the gas-phase dissociation P(vinyl) → P + C2H3 was studied in r2SCAN-D4//ωB97X-D3(BJ) (remark: not checked against measurements), where its 0 K bond dissociation energy equals 3.48 eV. Within B2GP-PLYP-D3(BJ)//ωB97X-D3(BJ), bond scission in a free Al(NCO)3 molecule to form Al(NCO)2 and NCO (remark: not checked against measurements) is found to have a 0 K bond dissociation energy of 5.41 eV. Within r2SCAN-D4//ωB97X-D3(BJ), the gas-phase dissociation GaCl(NMe3) → Ga(NMe3) + Cl (remark: not checked against measurements) is found to have a 0 K bond dissociation energy of 4.83 eV. Within B2GP-PLYP-D3(BJ)//ωB97X-D3(BJ), the gas-phase dissociation AlMe(dmae) → AlMe + dmae (dmae: 2-dimethylaminoethoxo) (remark: not checked against measurements) is found to have a 0 K bond dissociation energy of 4.20 eV. Within PBE0-D3(BJ)//ωB97X-D3(BJ), bond scission in a free CoCl2(NH2) molecule to form CoCl2 and NH2 (remark: not checked against measurements) is found to have a 0 K bond dissociation energy of 1.49 eV. the gas-phase dissociation AlMe3(SMe2) → AlMe2(SMe2) + CH3 was studied in CCSD(T)//ωB97X-D3(BJ) (remark: not checked against measurements), where its 0 K bond dissociation energy equals 3.60 eV. the gas-phase dissociation ZnMe(NSi2H6) → Zn(NSi2H6) + CH3 was studied in B2GP-PLYP-D3(BJ)//ωB97X-D3(BJ) (remark: not checked against measurements), where its 0 K bond dissociation energy equals 3.17 eV. the gas-phase dissociation Zn(NCO)2 → Zn(NCO) + NCO was studied in ωB97M-V//ωB97X-D3(BJ) (remark: not checked against measurements), where its 0 K bond dissociation energy equals 4.39 eV. Within CCSD(T)//ωB97X-D3(BJ), the gas-phase dissociation NEtMe2 → (CH3)2NCHCH3 + H (parent molecule: ethyldimethylamine) (remark: not checked against measurements) is found to have a 0 K bond dissociation energy of 3.90 eV. the gas-phase dissociation WO(NMe2)2 → W(NMe2)2 + O was studied in r2SCAN-D4//ωB97X-D3(BJ) (remark: not checked against measurements; a ground state's spin is unsure), where its 0 K bond dissociation energy equals 8.28 eV. the gas-phase dissociation BH(NMe2) → B(NMe2) + H was studied in ωB97M-V//ωB97X-D3(BJ) (remark: not checked against measurements), where its 0 K bond dissociation energy equals 2.86 eV. Within CCSD(T)//ωB97X-D3(BJ), the gas-phase dissociation NEt3 → NEt2 + C2H5 (parent molecule: triethylamine) (remark: not checked against measurements) is found to have a 0 K bond dissociation energy of 3.18 eV. ReOF5 → ReF5 + O (gas phase) was studied in PBE0-D3(BJ)//ωB97X-D3(BJ) (remark: not checked against measurements), where its 0 K bond dissociation energy equals 4.82 eV. Within B2GP-PLYP-D3(BJ)//ωB97X-D3(BJ), the Co + Cl dissociation channel of the isolated CoCl molecule (remark: not checked against measurements; the double hybrid and the other functionals disagree; spin-contaminated; an electronic state is unsure) is found to have a 0 K bond dissociation energy of 3.24 eV. the gas-phase dissociation Al(allyl)2 → Al(allyl) + allyl was studied in ωB97M-V//ωB97X-D3(BJ) (remark: not checked against measurements), where its 0 K bond dissociation energy equals 1.04 eV. the gas-phase dissociation MoCp2H2 → MoCp2H + H was studied in r2SCAN-D4//ωB97X-D3(BJ) (remark: not checked against measurements), where its 0 K bond dissociation energy equals 2.77 eV. Within PBE0-D3(BJ)//ωB97X-D3(BJ), the gas-phase dissociation EtOH → CH2OH + CH3 (parent molecule: ethanol) (remark: not checked against measurements) is found to have a 0 K bond dissociation energy of 3.57 eV. Within ωB97M-V//ωB97X-D3(BJ), BiBr2 → BiBr + Br (gas phase) (remark: not checked against measurements) is found to have a 0 K bond dissociation energy of 2.19 eV. Within r2SCAN-D4//ωB97X-D3(BJ), the gas-phase dissociation GaClBr → GaCl + Br (remark: not checked against measurements) is found to have a 0 K bond dissociation energy of 1.74 eV. Within CCSD(T)//ωB97X-D3(BJ), the gas-phase dissociation RhI(CO)2 → Rh(CO)2 + I (remark: not checked against measurements) is found to have a 0 K bond dissociation energy of 2.69 eV. the gas-phase dissociation Ru(OMe)3 → Ru(OMe)2 + OCH3 was studied in ωB97M-V//ωB97X-D3(BJ) (remark: not checked against measurements), where its 0 K bond dissociation energy equals 2.75 eV. the gas-phase dissociation Fe(O2CH)2 → Fe(O2CH) + O2CH was studied in B2GP-PLYP-D3(BJ)//ωB97X-D3(BJ) (remark: not checked against measurements; a ground state's spin is unsure), where its 0 K bond dissociation energy equals 5.10 eV. Within CCSD(T)//ωB97X-D3(BJ), the gas-phase dissociation TeCl(OEt) → TeCl + OEt (remark: not checked against measurements; a structure keeps a stray imaginary mode) is found to have a 0 K bond dissociation energy of 2.32 eV. the gas-phase dissociation AlHCl2 → AlCl2 + H was studied in PBE0-D3(BJ)//ωB97X-D3(BJ) (remark: not checked against measurements), where its 0 K bond dissociation energy equals 3.35 eV.